Computed values

Task: estimate the r2SCAN+rVV10 result for one N2 molecule in BPSG with an atomic ratio B:P:Si = 3:2:14 (modeled as Si28B6P4O75) (site of lowest insertion energy in one supercell, nearest atom of the unperturbed glass 2.82 Å from its center, tightest contact N–O 2.91 Å) (remark: not checked against measurements; the glass is a bond-switching model).
Answer: dissolution energy (referenced to the free gas, negative if favorable) -0.19 eV and ZPE correction to the solution energy 0.03 eV